Simulation summary

Ga7P3As4 (space group R3, rhombohedral), Hg incorporated on the Ga sublattice (site 3 of 3), substituted fraction x = 1/14 / PET-OMAD-S (machine-learned potential) / substitution energy: 1.4 eV
chalcopyrite CuGaTe2 (space group I-42d), As substituting for Cu, 1 in 8 / r²SCAN / substitution energy: 2.2 eV
Ir6RuCr (space group P4/mmm, tetragonal), Ni incorporated on the Ru sublattice, substituted fraction x = 1/4 / PBEsol (remark: doubtful) / substitution energy: -0.1 eV
PdFe2Nb8Sb4 (space group C2, monoclinic), Ti incorporated on the Nb sublattice, substituted fraction x = 1/16 / r2SCAN+SOC (remark: doubtful: it includes the strain energy of another functional's geometry) / substitution energy: -0.5 eV